Simulation summary

PBEsol run on CoB (Cmcm), +2.4% uniaxial strain along [100] (remark: doubtful: it includes the strain energy of another functional's geometry) finished: energy relative to the unstrained cell = 8.823 meV/atom
PBE run on rock salt aluminum arsenide, -3% (001) biaxial strain (remark: doubtful) finished: energy relative to the unstrained cell = 21.74 meV/atom
MACE-MPA-0+D3(BJ) (machine-learned potential) run on Ge₂SiN₄ (#122), +3% strain along the [100] axis, no transverse cell relaxation finished: energy relative to the unstrained cell = 8.968 meV/atom, uniaxial stress, positive in tension = 8.649 GPa
LDA run on TiSnSSe₃, two-dimensional crystal, uniaxial Δa/a0 = -2%, with a the shortest lattice vector (remark: doubtful) finished: energy relative to the unstrained cell = 3.588 meV/atom
Stillinger-Weber (force field) run on Cd₃TeS₂ (#36), +3.6% [100] uniaxial strain finished: energy relative to the unstrained cell = 8.791 meV/atom, uniaxial stress, positive in tension = 2.804 GPa
PET-OMat-S (machine-learned potential) run on HfMoCN (#156), -2% (0001) biaxial strain finished: energy relative to the unstrained cell = 19.22 meV/atom, mean in-plane stress, positive in tension = -13.96 GPa
PBE run on LiSbTe2 (R-3m), -1% biaxial strain in the (0001) plane finished: energy relative to the unstrained cell = 1.248 meV/atom, mean in-plane stress, positive in tension = -0.702 GPa
SevenNet-l3i5 (machine-learned potential) run on lead(IV) sulfide (#140), (100) plane strained biaxially by +1%, remaining dimensions unchanged finished: energy relative to the unstrained cell = 1.451 meV/atom, mean in-plane stress, positive in tension = 0.928 GPa
PBE run on naquite (iron monosilicide), +1.6% [111] uniaxial strain finished: energy relative to the unstrained cell = 3.078 meV/atom, uniaxial stress, positive in tension = 5.654 GPa
rev-vdW-DF2 run on Sn₂Ge₃Se₅ (#12), (001) plane strained biaxially by +2%, remaining dimensions unchanged finished: energy relative to the unstrained cell = 7.875 meV/atom, mean in-plane stress, positive in tension = 2.366 GPa
r²SCAN run on TiSn3S4Se4 (C2/m), +2% biaxial strain in the (010) plane finished: energy relative to the unstrained cell = 5.021 meV/atom, mean in-plane stress, positive in tension = 1.662 GPa
PET-OMat-S (machine-learned potential) run on hexagonal nickel(II) selenide (#194), -1% (0001) biaxial strain finished: energy relative to the unstrained cell = 1.534 meV/atom, mean in-plane stress, positive in tension = -1.591 GPa
PET-OMAD-S (machine-learned potential) run on ZrTiN₂ (#156), (0001) plane strained biaxially by +1%, remaining dimensions unchanged finished: energy relative to the unstrained cell = 3.595 meV/atom, mean in-plane stress, positive in tension = 5.346 GPa
SevenNet-l3i5+D3(BJ) (machine-learned potential) run on 8H-ZnS (P63mc), -1.5% biaxial strain in the (10-10) plane finished: energy relative to the unstrained cell = 3.433 meV/atom, mean in-plane stress, positive in tension = -1.881 GPa
EAM (force field) run on Ti3Ag (Pm-3m), +2% biaxial strain in the (001) plane finished: energy relative to the unstrained cell = 2.539 meV/atom, mean in-plane stress, positive in tension = 1.067 GPa
PBE run on gallium(III) arsenide, -1.5% (001) biaxial strain finished: energy relative to the unstrained cell = 3.646 meV/atom, mean in-plane stress, positive in tension = -1.668 GPa